Computed values

[RPBE] diffusive transport of oxygen in the bulk of molybdenum (remark: the same calculation in r2SCAN missed its lab check): relative stability of substitutional O (energy above the lowest-energy O state there) = 0.15 eV, ΔE(O_i) relative to the most stable O state there = 0.00 eV
[r2SCAN] amorphous Ga-Zn oxide (Ga:Zn = 2:1), Ga atom (bonded to 4 O; 3.23 Å from the defect) at an O vacancy holding two H (charge +2; as one H on metal and a hydroxyl; the missing O was bonded to 3 Ga; nearest metals Ga at 1.6 Å, Ga at 2.0 Å, Ga at 2.3 Å, Zn at 3.1 Å and Ga at 3.2 Å) (remark: such values missed their lab check; a learned potential made the glass): C_Q(⁷¹Ga) = 16.2 MHz, η (EFG) = 0.33
[LAK with a full core hole on r2SCAN geometries] amorphous InGaZnO4 cooled from the melt at 270 K/ps, O atom (neighbours Zn at 1.87 Å (which has 4 O), Zn at 1.98 Å (5 O), In at 2.08 Å (6 O), In at 2.22 Å (6 O)), pristine structure from quench run 3, 1 eV line broadening, absolute energy scale set by the measured peak of ZnO (remark: such values missed their lab check; a learned potential made the glass): onset energy of the oxygen K-edge NEXAFS spectrum at the 0.25 Mb level = 532.20 eV, spectral centroid Ec of the oxygen K-edge absorption in the range 528 to 548 eV = 538.74 eV, O K-edge XANES peak energy (peak 1 of 2) = 534.6 eV, O K-edge NEXAFS peak energy (2nd peak out of 2) = 538.2 eV
[rev-vdW-DF2//r2SCAN+rVV10] initially clean w-ZnO(10-10) after exchanging 3.0 O per nm² for 2 Cl each, reaction O(surface) + 2 HCl(g) → 2 Cl(surface) + H2O(g), cell area 1.34 nm² (remark: not checked against measurements; a rebuilt layer, which a real surface needn't reach): average reaction energy from zero to this coverage = -2.32 eV, mean energy of reaction for raising the coverage from 1.5 per nm² to this value = -2.42 eV
[HSE06 on r2SCAN geometries] amorphous oxide with a metal composition of In:Ga:Zn = 1:1:2, O atom (bonded to 1 In, 1 Ga and 1 Zn at 1.82 to 2.16 Å), quenched sample no. 1, free of defects (remark: such values missed their lab check; a learned potential made the glass; the sign means little, as η is near 1): ¹⁷O quadrupole coupling C_Q (eQV_zz/h) = 4.72 MHz
[ωB97M-V//PBE0-D3(BJ)] the gas-phase reaction Pd(MeCp)(allyl) → Pd(MeCp) + allyl (remark: not checked against measurements; unsure, as CCSD(T) disagrees): BDE_298 = 279.7 kJ mol⁻¹, reaction Gibbs energy, ΔrG, at T = 298 K and p = 1 bar = 218 kJ mol⁻¹, reaction Gibbs energy, ΔrG, at T = 500 K and p = 1 bar = 176 kJ mol⁻¹, reaction Gibbs energy, ΔrG, at T = 700 K and p = 1 bar = 135 kJ mol⁻¹
[PBE0-D3(BJ)//ωB97X-D3(BJ)] gaseous RhBr3, name: rhodium tribromide (remark: not checked against measurements; a ground state's spin is unsure; the ion may have a lower form): IE_ad = 9.19 eV
[PBEsol (partly with r2SCAN force constants) + T-matrix] wurtzite AlN (space group P63mc), C on N's site, neutral, 1 unpaired electron (remark: not checked against measurements; leaves out scattering by the defect's spin or reorientation; from a small supercell, whose images affect the defect strongly; rough, as a distortion around the defect is nearly unstable; the force constants are rough; sensitive to a small gap between the defect's levels): resonance frequency for phonon scattering = 1.5 THz